We ran PET-MAD-S 1.6 (machine-learned potential) on Ti3B3N (space group Cmcm) and found that its G_VRH is 180.5 GPa, its Young's modulus (Voigt–Reuss–Hill average) is 416.6 GPa, its isotropic Poisson ratio (VRH) is 0.154, its speed of sound (longitudinal, polycrystalline) is 9.604 km/s, its polycrystalline transverse sound velocity is 6.141 km/s and its Debye temperature from elastic wave velocities is 951.2 K. When Sc8C4N (space group R-3m) is calculated with v2-sregTM (remark: doubtful: the average over energy may be far from the value at the Fermi level itself, and can even change the other way), the DOS within ~0.4 eV of E_F is 0.558 states/eV per atom. We ran DFT-HSE06 on v_W× (site 2 of 3) in Ta2NbW5 (space group Pmm2) (relative to the pure elements, supercell of 32 atoms) (remark: doubtful: it includes the strain energy of another functional's geometry) and found that its defect formation enthalpy ΔH_f is 4.2 eV. When BaSrSn2N4 (space group I-4) is calculated with MACE-MPA-0 (machine-learned potential), the C11 is 170.3 GPa, the C12 is 67.31 GPa, the C13 is 69.12 GPa, the C33 is 88.46 GPa and the C44 is 38.14 GPa. We ran DFT-HSE06 on AgCu2AsSe2S2 (space group Fmm2) (remark: doubtful: it includes the strain energy of another functional's geometry) and found that its ΔH_mix relative to AgCu2AsS4 (I-42m) and AgCu2AsSe4 (I-42m) is 5.452 meV/atom. We ran MS2 on Pb_Al in HfTi2Al4 (space group I4/mmm) (1 of 16 replaced) and found that its DOS within ~0.4 eV of E_F is 0.675 states/eV per atom. When Lu3NiPd2Pb3 (space group P-6) is calculated with DFT-r2SCAN (remark: doubtful: the k-mesh, or the interpolation on it, may be too coarse), the cell length a is 7.548 Å and the lattice parameter c is 3.869 Å. When Ti2Pd2In(100) (space group P4/mbm) (7.4 Å slab) is calculated with DFT (LDA) (remark: doubtful: it includes the strain energy of another functional's geometry), the γ_surf is 2.1 J/m². When Hf7C3 (space group R-3m) is calculated with optB88-vdW, the DOS within ~0.4 eV of E_F is 0.608 states/eV per atom. We ran BEEF-vdW on Ag_Hg in Rb2K2HgP2 (space group R-3m) (1 of 4 replaced) and found that its total magnetic moment per cell is 1 Bohr magnetons and its largest atomic spin magnetic moment is 0.145 Bohr magnetons. When a (100)-oriented slab of YPdBC (thickness: approx. 9 Å, indexing: ordered cell, substitution: Rh for outermost Pd) is calculated with DFT-r2SCAN, the DOS within ~0.2 eV of E_F is 0.275 states/eV per atom. We ran MACE-MPA-0 (machine-learned potential) on ZrCoGe (space group Pnma) and found that its cell volume per atom is 16 Å3/atom. We ran DFT-r2SCAN on Sn2Ge8Se5STe4 (space group Amm2) and found that its hole effective mass (harmonic mean over directions) is 0.147 m₀. When Be_i× in BeV2O6 (space group C2) (supercell of 36 atoms) is calculated with DFT-r2SCAN, the total magnetic moment per cell is 2 Bohr magnetons. We ran DFT (LDA) on ScAsO3 (space group R3m) and found that its cell volume per atom is 14 Å3/atom. When BaIr2 (space group P4_332) is calculated with r²SCAN-L, the DOS within ~0.4 eV of E_F is 0.627 states/eV per atom. When CsO(110) (space group Cmce) (13.3 Å slab) is calculated with DFT-PBEsol, the ionization energy is 2.0 eV. We ran DFT-PBEsol on Ti3Ru(010) (space group Cmcm) (13.3 Å slab) and found that its electron work function is 4.2 eV. When Pb4CdS5(100) (space group Immm) (6.1 Å slab) is calculated with vdW-DF2 (remark: doubtful: it includes the strain energy of another functional's geometry), the γ_surf is 0.6 J/m². When Ni3Cu5In4(10-10) (space group P-3m1) (11.1 Å slab) is calculated with DFT-r2SCAN, the γ_surf is 1.3 J/m². When Mn2Ga2Si(0001) (space group P-3m1) (5.0 Å slab) is calculated with DFT-HSE06, the electron work function is 4.4 eV. When Ga_Ge in Zr4Ni7Ge6 (space group Im-3m) (1 of 12 replaced) is calculated with DFT-PBEsol, the DOS within ~0.4 eV of E_F is 0.764 states/eV per atom. When Y3Sc2InN6 (space group C2/m) is calculated with DFT-r2SCAN, the cell length a is 10.57 Å, the cell length b is 4.762 Å and the lattice parameter c is 6.682 Å. We ran DFT-PBEsol on BaTlAs(11-20) (space group P3m1) (4.6 Å slab) (remark: doubtful) and found that its electron work function is 3.2 eV. When ScInS2 (space group R-3m) is calculated with DFT-PBEsol, the cell volume per atom is 22 Å3/atom. When FeIr2Pt(100) (space group I-4m2) (5.7 Å slab) is calculated with HISS, the DOS within ~0.2 eV of E_F is 0.414 states/eV per atom, the spin polarization near the Fermi level is -53.97 % and the largest atomic spin magnetic moment is 3.703 Bohr magnetons. We ran r²SCAN+SOC on Nb10Mo(001) (space group C2/m) (12.3 Å slab) and found that its calculated electronic band gap is 0.0 eV. When Sc2In3N5(11-20) (space group R3m) (3.5 Å slab) is calculated with DFT-r2SCAN, the ionization energy is 4.5 eV. When Ta_Ti (site 3 of 3) in Ti3VAl2C2 (space group P-3m1) (16.7% Ta doping) is calculated with DFT (LDA), the DOS within ~0.4 eV of E_F is 0.442 states/eV per atom. When Sc2PAs(11-20) (space group R-3m) (9.4 Å slab) is calculated with DFT-PBEsol, the DOS within ~0.2 eV of E_F is 0.335 states/eV per atom. When ScPtIn2(001) (space group Cmcm) (15.1 Å slab) is calculated with r²SCAN+SOC, the DOS within ~0.2 eV of E_F is 0.468 states/eV per atom. Measurements on CdSiP2 (I-42d) find a = 5.678, c = 10.423 Å (tetragonal). When chalcopyrite CdSiP2 is calculated with DFT-HSE06, the cell length a is 5.696 Å and the lattice parameter c is 10.48 Å.